Crystal	Case	Functional	Remark	IR band intensity per simulation cell (sum over both field directions parallel to the surface) [km/mol]
Si(100)-(2×1), with one H on each dimer atom	band of the Si-H stretch of SiH bonded to three Si (3 modes per cell) at the reacting site before the step Si-H* + Hf(NEtMe)4 → Si-Hf(NEtMe)3* + HNEtMe, 1.2 nm² cell	DFT-PBEsol	not checked against measurements; rough, from few k-points	56
amorphous SiO2 surface with 4.1 OH groups per nm²	band of the bend of OH bonded to Si (mixed with the Si-O stretch of OH bonded to Si; the 3rd highest in wavenumber of 3 such; 2 modes per cell) at the reacting site after the step O-H* + SiMe3Cl → O-SiMe3* + HCl, in-plane cell area of 1.5 nm²	DFT-PBEsol	not checked against measurements; one small patch, and a learned potential made the glass; the product may have lower forms; rough, from few k-points	690